{"formula": "LiTa2S4", "sg": "#164", "xc": "DFT-r2SCAN", "net spin moment [Bohr magnetons per atom]": 0.0}
{"formula": "KNi2AlO6", "sg": "#1", "xc": "r²SCAN+rVV10", "formation energy per atom [eV/atom]": -1.8}